formula  symmetry  theory  result
La7Ru2Ga2  Imm2  r²SCAN  nearest-neighbour La–Ru distance 2.66 Å; nearest-neighbour La–Ga distance 3.08 Å
Au5Sb  P-62m, no. 189  HSE  computed band gap with SOC 0.00 eV
MnAlGe  Cm  r²SCAN  ΔEf -0.07 eV per atom
BaCoO6Rh  P1, no. 1  r2SCAN+U  EFG Vzz (Ba) -14.7 ×10²¹ V/m²; quadrupole asymmetry parameter for barium 0.14; Ba quadrupolar coupling constant CQ (absolute value) 84.0 MHz; highest NQR transition frequency for Ba 42.1 MHz; EFG Vzz (Co) -12.7 ×10²¹ V/m²; quadrupole asymmetry parameter for cobalt 0.11